DFT results

gas-phase dissociative ionization e⁻ + HfCpH2 → HfCpH⁺ + H + 2 e⁻
functional: PBE0-D3(BJ)//ωB97X-D3(BJ)
remark: not checked against measurements
thermochemical onset at 0 K: 9.15 eV

amorphous In-Ga-Zn-O (In:Ga:Zn = 3:1:2), Ga atom (bonded to 4 O; 3.68 Å from the defect) at an O vacancy holding one H (charge -1; as H on metal; the missing O was bonded to 2 In and 1 Ga; nearest metals Ga at 1.8 Å, In at 2.2 Å, In at 2.4 Å, Ga at 3.4 Å and Zn at 3.5 Å)
functional: DFT-r2SCAN
remark: not checked against measurements; a learned potential made the glass; it may ionize in a larger cell; metals trap two of the electrons, and in HSE06 such forms are almost never as stable as charge +1; without the cell's charged background, about 0.2 eV higher per unit of positive charge; with the core hole its sign may differ
initial-state Ga 1s binding energy relative to the average for gallium in the defect-free film: -0.21 eV
initial-state chemical shift of the Ga 1s XPS binding energy from the same atom's defect-free value: -0.38 eV

Si-terminated C11b MoSi2(001) with a flat, clean surface, cut with its top layer 1.29 Å above the next (Mo) layer, primitive surface cell
functional: DFT-r2SCAN
first-to-second-layer spacing relaxation, Δd12 (contraction negative): -6.2 %

a free-standing (100) film of 12 cation layers cut from rock salt (Fm-3m) AlN, bare
functional: r2SCAN+rVV10
remark: this method missed its lab check
relative change in interlayer spacing from the bulk value for cation layers 1 and 2 (layer 1 at the surface, mean of the two faces): -1.7 %
relative change in interlayer spacing from the bulk value for cation layers 2 and 3 (layer 1 at the surface, mean of the two faces): 0.4 %
relative change in interlayer spacing from the bulk value for cation layers 3 and 4 (layer 1 at the surface, mean of the two faces): 0.0 %
relative change in interlayer spacing from the bulk value for cation layers 4 and 5 (layer 1 at the surface, mean of the two faces): 0.1 %
relative change in interlayer spacing from the bulk value for cation layers 5 and 6 (layer 1 at the surface, mean of the two faces): 0.1 %
relative change in interlayer spacing from the bulk value for cation layers 6 and 7 (layer 1 at the surface, mean of the two faces): 0.1 %

cyclo[CH(O)CH2CHCHCHCH2CH2CH]* → cyclo[CH2CH2CHCHCH2CHCHCH]* + O* on Cu(111)
functional: harmonic transition-state theory on optB88-vdW//rev-vdW-DF2
remark: the same calculation in rev-vdW-DF2 missed its lab check on barriers
lg(k_fwd/s⁻¹) at 200 °C: 5.2
lg(k_fwd/s⁻¹) at 300 °C: 6.7
lg(k_fwd/s⁻¹) at 400 °C: 7.7
log10 of the backward rate constant in site⁻¹ s⁻¹ at 300 °C and unit coverages: 3.5

InGaZnO4 (amorphous, low density, 4.75 g/cm³), O atom (bonded to 1 In and 2 Zn; 2.90 Å from the defect) at an O vacancy holding one H (charge -1; as H on metal; the missing O was bonded to 1 Ga and 3 Zn; nearest metals Ga at 1.7 Å, Zn at 1.8 Å, Zn at 2.1 Å, Ga at 3.7 Å and In at 3.7 Å)
functional: HSE06 on r2SCAN geometries
remark: such values missed their lab check; a learned potential made the glass; it may ionize in a larger cell; metals trap two of the electrons, and in HSE06 such forms are almost never as stable as charge +1
¹⁷O quadrupole coupling C_Q (eQV_zz/h): 5.12 MHz

Al(CH3CH(CH2)CH3)2(EtCp) adsorbed on Al/Ni-terminated NiAl(110)
functional: r2SCAN+rVV10//rev-vdW-DF2
remark: the same calculation in rev-vdW-DF2 missed its lab check; some starts fell apart, so it may be short-lived
adsorption energy ΔE_ads (exothermic negative): -1.29 eV
formation energy E_f with respect to solid aluminum and gaseous CH4 and H2: 12.26 eV

WC-type WC (40-43) twin boundary
functional: DFT-PBEsol
remark: not checked against measurements
grain boundary energy: 3.636 J/m2

excess La atom in non-crystalline La2O3, charge +3, Fermi level at mid-gap, mean over cells' lowest sites
functional: PBEsol on r2SCAN geometries
remark: not checked against measurements; a learned potential made the glass; the glass settled further in some cells; this method may prefer other sites
E_sol vs. bulk La: -5.55 eV
solution energy (atomic La reference): -10.29 eV

clean W(110), ordered monolayer of the phosphonic acid C2H7O3P (R-PO(OH)2 → RPO3H* + ½ H2, R = ethyl), 3.54 molecules per nm², 1 per cell
functional: BEEF-vdW on rev-vdW-DF2 geometries
remark: not checked against measurements
reaction energy per molecule relative to the uncoated surface and gas-phase molecules (negative = favorable): -2.34 eV
work function Φ of the uncoated substrate: 5.05 eV

inward diffusion of F at the Si-terminated CoSi2(111) surface, 2.0 F atoms/nm², from its most stable site on the surface to that up to 2.58 Å deep
functional: rev-vdW-DF2
remark: not checked against measurements; the thin clean slab is slightly more stable with its upper planes slid; the saddle leads to a state with a displaced host atom
overall energy barrier without zero-point correction: 4.47 eV
zero-point energy (ZPE) contribution to the activation barrier: -0.01 eV
prefactor of the rate constant at 300 °C: 9e+11 s⁻¹

cyclo[C(CH3)CH2CH2CH2CHCH]* on Mo(110)
functional: r2SCAN+rVV10//rev-vdW-DF2
remark: the same calculation in rev-vdW-DF2 missed its lab check
reaction energy of formation from gaseous CH4 and gaseous H2: 4.86 eV

an adlayer of CH2CHCH2 on Co/Si-terminated CoSi(100), 1.17 nm² cell
functional: rev-vdW-DF2
remark: not checked against measurements
E_form per adsorbate (mean, 0.9 nm⁻², reference states CH4(g), H2(g)): 1.83 eV
E_form per adsorbate (mean, 1.7 nm⁻², reference states CH4(g), H2(g)): 1.86 eV
E_form per adsorbate (mean, 2.6 nm⁻², reference states CH4(g), H2(g)): 1.92 eV
E_form per adsorbate (mean, 3.4 nm⁻², reference states CH4(g), H2(g)): 1.96 eV
E_form per adsorbate (mean, 4.3 nm⁻², reference states CH4(g), H2(g)): 2.14 eV
E_form per adsorbate (mean, 5.1 nm⁻², reference states CH4(g), H2(g)): 2.42 eV

the aqueous equilibrium [WO2(H2PO4)(OH)(H2O)2] + H3PO4 ⇌ [WO(H2PO4)2(OH)2(H2O)] + H2O, ligand, in any protonation state: phosphate
functional: ωB97M-V/SMD//B3LYP-D4 with no outer waters
remark: not checked against measurements, and ωB97M-V/SMD's mean absolute error on binding constants is 8.1 log units
base-10 logarithm of the equilibrium constant at 25 °C: 2.4
ΔG°_rxn(25 °C): -13.5 kJ/mol

reaction Rh(acac)3(g) + 18 HCOOH(g) → Rh(s) + 33 CO(g) + 39/2 H2(g) + 9 H2O(g), acac: acetylacetonate
functional: ωB97M-V with measured sublimation enthalpies
remark: this method missed its lab check
enthalpy change of the reaction at 298 K: 23.04 eV

transformation of Sn(OH)3(OSn(OH)3) into SnF(OH)3 and Sn(OH)4 by reaction with HF under aqueous conditions, undissociated molecules at 1 mol/L in pure water, no explicit solvent
functional: r2SCAN-D4/SMD//B3LYP-D4
remark: checked against only a few measurements; the continuum hydrates HF too weakly
Gibbs free energy of reaction at 25 °C: -37.4 kJ/mol

dissociative attachment of a free electron to Si(O)HBr (gas phase, products SiOBr⁻ and H)
functional: r2SCAN-D4//ωB97X-D3(BJ)
remark: not checked against measurements
thermochemical onset at 0 K: 0.27 eV

third intermediate in the aqueous cleavage of the Si-N bond of Si(NH2)F2-NH2 (a cluster model of silicon nitride) by H3PO4, 3 further explicit waters, etchant at 1 mol/L, associative path; at this point: adduct
functional: B3LYP-D4/C-PCM
length of the Si–N bond to the leaving group: 1.961 Å
length of the new Si-O bond: 1.687 Å
angle between the newly bound group and the leaving group at the reaction center: 89 °

non-crystalline SiO2 with 4.1 surface OH groups per square nanometer, HfI4 adsorbed on a full inhibitor layer of (dimethylamino)trimethylsilane (bound by SiMe3(NMe2) + H* → SiC3H9* + C2H7N; 2.8 per nm²), less one molecule per cell,, 1.45 nm² cell, gas at 10 Pa
functional: transition-state theory on r2SCAN+rVV10
remark: not checked against measurements; one patch of a glass that a learned potential made; the slab has a lower form; with estimated vibrations
lg θeq for molecular adsorption at 250 °C, with no reactions considered: -7.1

baddeleyite-type hafnium dioxide, Fe_i, charge +2, spin 2, about Ci symmetry, nucleus: O with 1 Fe at 1.98 Å and 3 Hf at 2.11 to 2.21 Å, 1.98 Å from the atom with the most spin, mean of 2 alike
functional: r2SCAN on HSE06 geometries
remark: in a test radical the isotropic part was over 25% off the all-electron value
a_iso(¹⁷O): -11.3 MHz
electron–nuclear dipolar coupling constant T for ¹⁷O (A∥ = A_iso + 2T): -2.42 MHz

CHCHCH(O)CHCCC* → CCHCH(O)CHCCC* + H* on Ru(10-11)
functional: RPBE//rev-vdW-DF2
barrier height from the adsorbed reactant to the transition state: 0.20 eV

B at the Σ9 (221)[1-10] symmetric tilt grain boundary in fcc Ir, interstitial, 2.25 solute atoms per nm²
functional: PBEsol + Landauer transport
remark: the same calculation in r2SCAN missed its lab check on pure metals' clean boundaries; may not be converged
excess specific resistance relative to the clean boundary: 0.038 fΩ m²
resistance-area product: 0.648 fΩ m²
average electron reflection coefficient: 56.2 %
Landauer conductance divided by cross-sectional area: 0.8662 ×10¹⁵ S/m²

hexagonal silicon carbide (space group P6_3mc, no. 186), Ni interstitial at the Si-core 30° basal Shockley partial dislocation, 4H polytype, Burgers vector 1/3⟨1-100⟩, line along ⟨11-20⟩, glide plane (0001), core structure: glide set, with its core atoms paired along the line, one defect per 12.3 Å of line
functional: DFT-r2SCAN
shortest interatomic distance to Ni at the core in charge state +1: 2.05 Å
Löwdin Q(Ni), core site, charge state +1: 0.82 e
Hirshfeld-projected atomic moment of nickel at the dislocation core for defect charge +1: 0.73 μB
core-centre distance of the minimum-energy site, charge +1: 0.6 Å
excess Voronoi volume of its most stable site in the clean dislocation core, for charge state +1: 6.2 %

SiF3N(CH3)2* → SiF2N(CH3)2* + F* on the Si-terminated TaSi2(10-12) surface
functional: optB88-vdW//rev-vdW-DF2
remark: not checked against measurements
reaction energy with each species adsorbed separately: -0.70 eV